Computed values

Compound	Space group	Theory	Remark	Enthalpy of formation [eV atom⁻¹]
orthorhombic BaUSi₂O₈	Cmcm, orthorhombic	r²SCAN	-	-3.23
monoclinic Pt₈Ag₃PdGe₄	Cm, monoclinic	GGA-PBEsol	-	-0.24
NiPtTe10	C2/m	SevenNet-l3i5 (machine-learned potential)	-	-0.13
orthorhombic TiNbCo₂Pt₂Al₂	C222, orthorhombic	mBEEF	doubtful: it includes the strain energy of another functional's geometry	-0.78
tau4-FeAl₃Si₂	Pbcn, orthorhombic	HSE	-	-0.05
monoclinic In₃Al₂N₃P₂	Cm, monoclinic	GGA-PBEsol	-	-0.33
hexagonal InYGa	P6̄2m, hexagonal	SCAN	doubtful: it includes the strain energy of another functional's geometry	-0.67
Sc4Ir2Rh	R-3m	HSE	doubtful: it includes the strain energy of another functional's geometry	-1.08
Ca4PbTe5	I4/mmm	r²SCAN+rVV10	-	-1.63
Zn2SeO3	Pn-3m	GGA-PBEsol	-	-0.01
monoclinic HfTiW₂As₄	Cm, monoclinic	PET-OMAD-S (machine-learned potential)	-	-0.47
monoclinic HfZrAl₃	C2, monoclinic	vdW-DF2	doubtful: it includes the strain energy of another functional's geometry	-0.44
trigonal CsPbTlCl₆	P312, trigonal	PET-OMAD-S (machine-learned potential)	-	-1.19
monoclinic TaNi₄Ga	C2/m, monoclinic	vdW-DF2	doubtful: it includes the strain energy of another functional's geometry	-0.15
monoclinic YLuCl₂Br₄	C2, monoclinic	rev-vdW-DF2	-	-2.23
Sr3Cu2Ga7	C2/m	HSE	doubtful: it includes the strain energy of another functional's geometry	-0.35
tetragonal Cs₄OBr₂	I4/mmm, tetragonal	r²SCAN	-	-1.69
hexagonal SrIn₅	P6/mmm, hexagonal	r²SCAN+rVV10	-	-0.31
orthorhombic Mo₃W₅Cr	Imm2, orthorhombic	r²SCAN	-	0.06
rhombohedral RbNa₂AsCl₆	R3̄, rhombohedral	MS-B86bl	doubtful: it includes the strain energy of another functional's geometry	-1.37
hexagonal Ni₅Al	P6̄2m, hexagonal	HSE	doubtful: it includes the strain energy of another functional's geometry	-0.25
tetragonal Co₃PdNi₂	P4/mmm, tetragonal	HSE	doubtful: it includes the strain energy of another functional's geometry	-0.11
Ti3Cu3S8	R-3m	DFT-LDA	-	-1.07
tetragonal B₂CS	I4̄2d, tetragonal	DFT-LDA	doubtful: it includes the strain energy of another functional's geometry	-0.28